Calculated properties

1. K$_2$LaO$_6$At(110) slab (Fm$\bar{3}$m, no. 225), 6.1 Å film: TASK IP 5.5 eV